First-principles data

Compound  Symmetry  System  Method  Remark  Result
cubic Co1 Si1  P2₁3, cubic  freestanding (111) thin film (t = 1.27 nm), asymmetric slab of 20 atomic layers, Co-terminated top surface cut 0.71 Å above the next Si layer  PBEsol on rescaled r2SCAN geometries  not checked against measurements  formation energy per atom relative to the parent bulk crystal at 0 K 0.282 eV per atom; (E − E_bulk)/A at 0 K (A the nominal surface area) 2.71 J/m2
cubic Cu  Fm3̄m, cubic  freestanding (100) thin film (t = 1.07 nm), 6-atomic-layer-thick film  RPBE on rescaled r2SCAN geometries  not checked against measurements  formation energy per atom relative to the parent bulk crystal at 0 K 0.171 eV per atom; (E − E_bulk)/A at 0 K (A the nominal surface area) 1.22 J/m2
hexagonal Ru  P6₃/mmc, hexagonal  freestanding (0001) thin film (t = 1.49 nm), 7-atomic-layer-thick film  RPBE on rescaled r2SCAN geometries  not checked against measurements  formation energy per atom relative to the parent bulk crystal at 0 K 0.277 eV per atom; (E − E_bulk)/A at 0 K (A the nominal surface area) 2.40 J/m2
WSi2  I4/mmm  free-standing 1.03 nm diameter [001] nanowire, 48 atoms per repeat, as W16Si32  PBEsol on rescaled r2SCAN geometries  not checked against measurements  formation energy per atom relative to the parent bulk crystal at 0 K 0.867 eV per atom; (E − E_bulk)/A at 0 K (A the nominal surface area) 2.66 J/m2
Pt  Fm-3m  free-standing 0.64 nm diameter [110] nanowire, 6 atoms per repeat  RPBE on rescaled PBEsol geometries  not checked against measurements  formation energy per atom relative to the parent bulk crystal at 0 K 0.970 eV per atom; (E − E_bulk)/A at 0 K (A the nominal surface area) 1.60 J/m2
cubic Al1 Ni1  Pm3̄m, cubic  freestanding [100]-oriented nanowire, 0.56 nm in diameter,, wire stoichiometry Al₃Ni₃, 6 atoms in the 1D unit cell  RPBE on rescaled r2SCAN geometries  not checked against measurements  formation energy per atom relative to the parent bulk crystal at 0 K 1.045 eV per atom; (E − E_bulk)/A at 0 K (A the nominal surface area) 1.92 J/m2
Mo  Im-3m  free-standing 1.42 nm thick (100) film, 9 atomic layers  RPBE on rescaled r2SCAN geometries  not checked against measurements  formation energy per atom relative to the parent bulk crystal at 0 K 0.427 eV per atom; (E − E_bulk)/A at 0 K (A the nominal surface area) 3.06 J/m2
cubic Rh  Fm3̄m, cubic  freestanding [100]-oriented nanowire, 0.83 nm in diameter,, periodic cell containing 15 atoms  RPBE on rescaled r2SCAN geometries  not checked against measurements  formation energy per atom relative to the parent bulk crystal at 0 K 1.014 eV per atom; (E − E_bulk)/A at 0 K (A the nominal surface area) 2.39 J/m2
cubic Al  Fm3̄m, cubic  freestanding (110) thin film (t = 0.71 nm), 5-atomic-layer-thick film  PBEsol on rescaled r2SCAN geometries  not checked against measurements  formation energy per atom relative to the parent bulk crystal at 0 K 0.320 eV per atom; (E − E_bulk)/A at 0 K (A the nominal surface area) 1.12 J/m2
cubic Ta  Im3̄m, cubic  freestanding [110]-oriented nanowire, 0.63 nm in diameter,, periodic cell containing 8 atoms  r²SCAN  not checked against measurements; magnetic here, unlike the bulk, perhaps spuriously  formation energy per atom relative to the parent bulk crystal at 0 K 2.068 eV per atom; (E − E_bulk)/A at 0 K (A the nominal surface area) 2.87 J/m2
cubic Al1 Ru1  Pm3̄m, cubic  freestanding [110]-oriented nanowire, 0.49 nm in diameter,, wire stoichiometry Al₃Ru₃, 6 atoms in the 1D unit cell  r²SCAN  not checked against measurements; partly reconstructed from the ideal cut; magnetic here, unlike the bulk, perhaps spuriously  formation energy per atom relative to the parent bulk crystal at 0 K 1.981 eV per atom; (E − E_bulk)/A at 0 K (A the nominal surface area) 2.93 J/m2
cubic Al1 Ir1  Pm3̄m, cubic  freestanding [110]-oriented nanowire, 0.98 nm in diameter,, wire stoichiometry Al₁₂Ir₁₂, 24 atoms in the 1D unit cell  RPBE on rescaled r2SCAN geometries  not checked against measurements  formation energy per atom relative to the parent bulk crystal at 0 K 0.795 eV per atom; (E − E_bulk)/A at 0 K (A the nominal surface area) 2.28 J/m2
IrSi  Pnma  free-standing 0.63 nm thick (001) film, 8 atomic layers, both faces Si-terminated and cut 0.89 Å above the next Ir layer  PBEsol on rescaled r2SCAN geometries  not checked against measurements  formation energy per atom relative to the parent bulk crystal at 0 K 0.675 eV per atom; (E − E_bulk)/A at 0 K (A the nominal surface area) 2.41 J/m2
cubic Au  Fm3̄m, cubic  freestanding (111) thin film (t = 4.05 nm), 17-atomic-layer-thick film  r²SCAN  not checked against measurements  formation energy per atom relative to the parent bulk crystal at 0 K 0.047 eV per atom; (E − E_bulk)/A at 0 K (A the nominal surface area) 0.87 J/m2
hexagonal C1 W1  P6̄m2, hexagonal  freestanding [101̄0]-oriented nanowire, 1.19 nm in diameter,, wire stoichiometry W₂₇C₂₇, 54 atoms in the 1D unit cell  r²SCAN  not checked against measurements; magnetic here, unlike the bulk, perhaps spuriously  formation energy per atom relative to the parent bulk crystal at 0 K 0.971 eV per atom; (E − E_bulk)/A at 0 K (A the nominal surface area) 4.44 J/m2
tetragonal Mo1 Si2  I4/mmm, tetragonal  freestanding (001) thin film (t = 0.39 nm), 3 atomic layers thick, Si surface and Mo subsurface layers on each side, 1.29 Å apart before relaxation  RPBE on rescaled r2SCAN geometries  not checked against measurements; the relaxation wasn't fully converged  formation energy per atom relative to the parent bulk crystal at 0 K 0.932 eV per atom; (E − E_bulk)/A at 0 K (A the nominal surface area) 2.15 J/m2
cubic Ir  Fm3̄m, cubic  freestanding [110]-oriented nanowire, 1.24 nm in diameter,, periodic cell containing 23 atoms  RPBE on rescaled r2SCAN geometries  not checked against measurements  formation energy per atom relative to the parent bulk crystal at 0 K 0.723 eV per atom; (E − E_bulk)/A at 0 K (A the nominal surface area) 2.47 J/m2
Ag  Fm-3m  free-standing 1.19 nm thick (111) film, 5 atomic layers  RPBE on rescaled r2SCAN geometries  not checked against measurements  formation energy per atom relative to the parent bulk crystal at 0 K 0.106 eV per atom; (E − E_bulk)/A at 0 K (A the nominal surface area) 0.55 J/m2
cubic Nb  Im3̄m, cubic  freestanding [110]-oriented nanowire, 0.83 nm in diameter,, periodic cell containing 14 atoms  r²SCAN  not checked against measurements; magnetic here, unlike the bulk, perhaps spuriously  formation energy per atom relative to the parent bulk crystal at 0 K 1.347 eV per atom; (E − E_bulk)/A at 0 K (A the nominal surface area) 2.46 J/m2
NbAs  I41md  free-standing 1.18 nm thick (001) film, 8 atomic layers, unlike faces with the top one Nb-terminated  PBEsol on rescaled r2SCAN geometries  not checked against measurements  formation energy per atom relative to the parent bulk crystal at 0 K 0.405 eV per atom; (E − E_bulk)/A at 0 K (A the nominal surface area) 2.19 J/m2
NiSi2  Fm-3m  free-standing 2.87 nm thick (100) film, 21 atomic layers, both faces Si-terminated  r²SCAN  not checked against measurements  E − E_bulk per atom (0 K, μ of excess atoms set to that of diamond-cubic Si) 0.093 eV per atom; excess energy normalized by nominal surface area (T = 0 K, extra atoms referred to diamond-phase Si) 1.65 J/m2
RhSi  P213  free-standing 0.64 nm diameter [111] nanowire, 20 atoms per repeat, as Rh10Si10  PBEsol on rescaled r2SCAN geometries  not checked against measurements  formation energy per atom relative to the parent bulk crystal at 0 K 1.222 eV per atom; (E − E_bulk)/A at 0 K (A the nominal surface area) 2.43 J/m2
orthorhombic Ni1 Si1  Pnma, orthorhombic  freestanding (100) thin film (t = 1.79 nm), 28 atomic layers thick, Si surface and Ni subsurface layers on each side, 0.87 Å apart before relaxation  RPBE on rescaled r2SCAN geometries  not checked against measurements  formation energy per atom relative to the parent bulk crystal at 0 K 0.162 eV per atom; (E − E_bulk)/A at 0 K (A the nominal surface area) 1.89 J/m2
RuSi  Pm-3m  free-standing 0.44 nm thick (100) film, 3 atomic layers, both faces Si-terminated  RPBE on rescaled r2SCAN geometries  not checked against measurements  E − E_bulk per atom (0 K, μ of excess atoms set to that of diamond-cubic Si) 0.608 eV per atom; excess energy normalized by nominal surface area (T = 0 K, extra atoms referred to diamond-phase Si) 1.68 J/m2
cubic Co1 Si2  Fm3̄m, cubic  freestanding (111) thin film (t = 1.12 nm), 11-layer slab, Si-terminated on both sides, outermost Si–Si interlayer spacing 1.53 Å before relaxation  RPBE on rescaled r2SCAN geometries  not checked against measurements  E − E_bulk per atom (0 K, μ of excess atoms set to that of diamond-cubic Si) 0.240 eV per atom; excess energy normalized by nominal surface area (T = 0 K, extra atoms referred to diamond-phase Si) 1.68 J/m2
TiSi2  Fddd  free-standing 0.79 nm diameter [001] nanowire, with a the shortest axis and c the longest, 30 atoms per repeat, as Ti10Si20  PBEsol on rescaled r2SCAN geometries  not checked against measurements; partly reconstructed from the ideal cut  formation energy per atom relative to the parent bulk crystal at 0 K 0.949 eV per atom; (E − E_bulk)/A at 0 K (A the nominal surface area) 2.17 J/m2
orthorhombic Pt1 Si1  Pnma, orthorhombic  freestanding (001) thin film (t = 0.6 nm), 8 atomic layers thick, Si surface and Pt subsurface layers on each side, 0.66 Å apart before relaxation  PBEsol on rescaled r2SCAN geometries  not checked against measurements  formation energy per atom relative to the parent bulk crystal at 0 K 0.533 eV per atom; (E − E_bulk)/A at 0 K (A the nominal surface area) 1.70 J/m2
cubic Al1 Mo3  Pm3̄n, cubic  freestanding [111]-oriented nanowire, 0.6 nm in diameter,, wire stoichiometry Al₄Mo₁₂, 16 atoms in the 1D unit cell  PBEsol on rescaled r2SCAN geometries  not checked against measurements  formation energy per atom relative to the parent bulk crystal at 0 K 2.005 eV per atom; (E − E_bulk)/A at 0 K (A the nominal surface area) 3.22 J/m2
hexagonal Si2 V1  P6₂22, hexagonal  freestanding (101̄0) thin film (t = 0.35 nm), 5-layer slab, Si-terminated on both sides, outermost Si–Si interlayer spacing 0.64 Å before relaxation  PBEsol on rescaled r2SCAN geometries  not checked against measurements  E − E_bulk per atom (0 K, μ of excess atoms set to that of diamond-cubic Si) 0.813 eV per atom; excess energy normalized by nominal surface area (T = 0 K, extra atoms referred to diamond-phase Si) 1.82 J/m2
hexagonal Co  P6₃/mmc, hexagonal  freestanding (101̄0) thin film (t = 1.06 nm), slab of 10 atomic layers cleaved to leave Co 0.71 Å above the underlying plane on each face  RPBE on rescaled PBEsol geometries  not checked against measurements  formation energy per atom relative to the parent bulk crystal at 0 K 0.255 eV per atom; (E − E_bulk)/A at 0 K (A the nominal surface area) 2.00 J/m2
cubic Al1 Co1  Pm3̄m, cubic  freestanding [110]-oriented nanowire, 0.85 nm in diameter,, wire stoichiometry Al₁₀Co₁₀, 20 atoms in the 1D unit cell  RPBE on rescaled PBEsol geometries  not checked against measurements  formation energy per atom relative to the parent bulk crystal at 0 K 0.838 eV per atom; (E − E_bulk)/A at 0 K (A the nominal surface area) 2.44 J/m2
tetragonal As1 Ta1  I4₁md, tetragonal  freestanding [100]-oriented nanowire, 0.62 nm in diameter,, wire stoichiometry Ta₃As₃, 6 atoms in the 1D unit cell  PBEsol on rescaled r2SCAN geometries  not checked against measurements  formation energy per atom relative to the parent bulk crystal at 0 K 1.040 eV per atom; (E − E_bulk)/A at 0 K (A the nominal surface area) 1.51 J/m2